Computed values

Hf7TiO16 (P1); r2SCAN; formation energy from the elements: -3.70 eV/atom